DFT results

r2SCAN predicts that an O atom (bonded to 3 In; 2.63 Å from the defect) at interstitial H (charge -1; as H on metal; nearest metals Zn at 1.6 Å, In at 2.1 Å, In at 2.6 Å, In at 3.0 Å and In at 3.4 Å) in amorphous InGaZnO_x (In/Ga/Zn molar ratio 2/1/2) (remark: such values missed their lab check; a learned potential made the glass; usually not the lowest form at this charge) has a ¹⁷O quadrupolar coupling constant C_Q of 4.92 MHz and an asymmetry ηQ of the quadrupole coupling tensor of 0.17. r²SCAN ΔSCF predicts that carbon replacing oxygen neighboring barium replacing hafnium (C_O–Ba_Hf) in monoclinic hafnium(IV) oxide (P2_1/c) (charge +2, on the O site with 3 Hf at 2.04 to 2.14 Å, atom: C with 2 O at 1.30 to 1.33 Å and 2 Hf at 2.39 to 2.65 Å, part of the defect) (remark: such values missed their lab check; less sure, as charge may have moved towards the hole) has a C 1s core-level binding energy shift relative to interstitial C in charge state +4 of -3.35 eV and a final-state component of the C 1s CLS (vs. C_i with q = +4) of -0.59 eV. RPBE//rev-vdW-DF2 gives the SiH3N(CH3)2 adsorbate on the Co/Si-terminated CoSi(100) slab with a pre-existing Si adlayer of 13.7 atoms nm⁻² (1.17 nm² cell) (remark: the same calculation in rev-vdW-DF2 missed its lab check on clean surfaces; an adsorbed state may be short-lived; it may split as it lands; it binds differently on the clean surface) a change in adsorbate binding energy from the clean surface (positive = weakened, negative = strengthened) of 0.77 eV. PBE0-D3(BJ)/SMD//B3LYP-D4 predicts that the aqueous cleavage of the Si-O bond of Si(OH)2-O in the ring Si(OH)2O(SiH2O) (a cluster model of strained SiO2) by H2F3⁻ (3 further explicit waters, etchant at 1 mol/L, associative path) (remark: this method missed its lab check; in ωB97M-V/SMD it lies below a neighboring minimum, so is no barrier from that side) has a Gibbs free energy ΔG at 25 °C of the second transition state, in which the Si–O bond breaks and H is transferred, referenced to infinitely separated reactants of -27.8 kJ/mol. r²SCAN+rVV10//rev-vdW-DF2 predicts that solid Fe(C8H18N3)2(tmeda) (C8H18N3 has SMILES CC(C)(C)N=N[N-]C(C)(C)C) (molecular crystal, space group C2/c, 2 formula units per primitive cell) (remark: the same calculation in rev-vdW-DF2 missed its lab check on differences between like compounds) has a magnitude of the static lattice energy (vibrations neglected) of 147.2 kJ/mol and a Δ_subH at 298 K (approximated by static Δ_subE − 2RT) of 142.2 kJ/mol. HSE06-D3(BJ)//r²SCAN+rVV10 gives the etch step (*NH)2(*O)Si(OH) + HF(g) → (*NH)2SiF(OH) + *OH (HF breaking the Si-O back bond, with a neighbouring group of the surface as the proton's relay) on amorphous Si2N2O terminated with 1.7 NH2, 3.4 OH and 3.4 NH groups per nm² (at the Si that starts bonded to O at 1.62, O at 1.66, N at 1.70 and N at 1.73 Å, whose 1.66 Å bond breaks, 1.18 nm² cell) (remark: not checked against measurements; one patch of a glass that a learned potential made; one site of one small amorphous model; the surface is metastable, as it has a lower form) a binding energy of the reactant to the surface (negative if bound) of -0.80 eV. LC-ωPBE-D3(BJ)/SMD//B3LYP-D4 predicts that the aqueous cleavage of the In-N bond of In(OH)2(H2O)-NH2 (a cluster model of InN) by acid hydrolysis with H3O⁺ (3 further explicit waters, etchant at 1 mol/L, hydrolysis) (remark: this method missed its lab check; the metal has fewer neighbors than in many solids, so may react far more easily than its film; the metal may hold too few waters; ωB97M-V's barriers on metals are below measured ones) has a Gibbs free energy barrier at 25 °C (largest rise from the reactants or any preceding minimum) of 58.3 kJ/mol and a log10 of the reaction rate per bond in 1/s from the Eyring equation at 25 °C with 1 M etchant of 2.6. HSE06 on r²SCAN geometries gives BeO (P63mc) (wurtzite structure, in shear on (0001) along [2-1-10], other stresses relaxed) (remark: on a coarse k-mesh that may miss the band edges) a band-gap energy at the highest point of the r2SCAN stress–strain curve of 8.25 eV. HSE06 on r²SCAN geometries predicts that an O atom (bonded to 1 In and 2 Ga; 3.66 Å from the defect) at an O vacancy holding one H (charge -1; as H on metal; the missing O was bonded to 2 In and 1 Zn; nearest metals In at 1.5 Å, In at 1.8 Å, Zn at 2.1 Å, Ga at 3.3 Å and Zn at 3.5 Å) in amorphous InGaZnO4 with a low mass density of 5.24 g cm⁻³ (remark: such values missed their lab check; a learned potential made the glass; it may ionize in a larger cell; metals trap two of the electrons, and in HSE06 such forms are almost never as stable as charge +1) has a ¹⁷O quadrupolar coupling constant C_Q of 3.85 MHz. RPBE-D3(0) on r²SCAN+rVV10 geometries gives single He atom on free-standing 1H-MoSe2 (monolayer), O_Se substitutional defect on the upper face (at the transition state for passing through) a largest counter-aligned local moment, magnitude within its PAW sphere of 0.09 μB and a m_max in the PAW sphere of 0.09 μB. one-shot HSE06 on r²SCAN+rVV10 orbitals and geometries predicts that a free-standing (101) slab of tetragonal (P42/nmc) ZrO2 with 6 cation layers (indexed on a 3.6 × 3.6 × 5.2 Å cell, bare, doped with 1 Ta for Zr and 1 N for O per 45 Å² cell, dopants in the middle layers) (remark: not checked against measurements) has an E_sol relative to monoclinic TaON (taken up) and monoclinic ZrO2 (given off) of 0.675 eV per Ta. r2SCAN gives an O atom (bonded to 1 In and 2 Ga at 1.80 to 2.14 Å) in amorphous InGaO_x (In/Ga = 1/2) (defect-free, quenched sample 7) (remark: such values missed their lab check; a learned potential made the glass) a ¹⁷O quadrupolar coupling constant C_Q of 4.34 MHz and an asymmetry ηQ of the quadrupole coupling tensor of 0.56.